Computed values

Task: estimate the PBEsol result for substitutional antimony on the selenium site (SbSe) (site 4 of 4) in orthorhombic LaSe2 (Pma2) (1 in 16).
Answer: theoretical HOMO-LUMO energy gap ΔEHL 0.000 eV